* RuF5* dissociating into RuF4* and F* on Ru/Si-terminated RuSi (CsCl type) (110) precovered with 16.5 Ru per square nanometre, surface cell area 0.97 nm²: RPBE//rev-vdW-DF2 (remark: the program warned about an electronic state; it may split as it lands) activation barrier from the adsorbed reactant 0.30 eV
* reaction Rh(acac)3* → Rh(acac)2* + acac* on Al/Rh-terminated RhAl(110), acac: acetylacetonate: RPBE//rev-vdW-DF2 (remark: the barrier may be far too high, as the path may not begin at the reactant's lowest pose; DFT didn't follow the whole path; the reactant is unbound in this method, so this means little) activation barrier from the adsorbed reactant 0.56 eV
* step CCCCC* → CCC* + C2* on the (001) surface of η2-CuAl (b < c < a) with Al/Cu termination: r²SCAN+rVV10//rev-vdW-DF2 (remark: the same calculation in rev-vdW-DF2 missed its lab check; the barrier may be far too high, as the path may not begin at the reactant's lowest pose) activation barrier from the adsorbed reactant 1.50 eV
* the reaction Al(N(CH3)2)* → Al* + N(CH3)2* on Al-terminated Ni2Al3(10-11): rev-vdW-DF2 (remark: this method missed its lab check) activation barrier from the adsorbed reactant 0.74 eV
* dissociation of SiI2OCH3* into SiIOCH3* and I* on the Si-terminated HfSi(210) surface (lattice parameters b < c < a): RPBE//rev-vdW-DF2 (remark: the top lies below the separated reactants or products) activation barrier from the adsorbed reactant -0.02 eV
* N(CH3)3(a) → CH3N(CH2)CH3(a) + H(a) on RuAl(110)-Al/Ru: rev-vdW-DF2 (remark: this method missed its lab check) activation barrier from the adsorbed reactant 0.60 eV, energy of the transition state relative to the gas-phase reactant -0.51 eV
* the reaction CH3OH* → CH3* + OH* on Ru(0001) precovered with 11.8 F per nm², 1.02 nm² cell: r²SCAN+rVV10//rev-vdW-DF2 (remark: the same calculation in rev-vdW-DF2 missed its lab check on clean surfaces' barriers) activation barrier from the adsorbed reactant 2.51 eV, reverse activation barrier from the separately adsorbed products 1.54 eV, energy of the transition state relative to the gas-phase reactant 1.00 eV, energy of the transition state less that on the clean surface, both relative to the gas 0.09 eV
* the reaction MoO2(acac)2* → MoO(acac)2* + O* on Mo(321) precovered with 5.4 Al per nm², 1.67 nm² cell, acac: acetylacetonate: RPBE//rev-vdW-DF2 activation barrier from the adsorbed reactant 0.75 eV, energy of the transition state relative to the gas-phase reactant -2.00 eV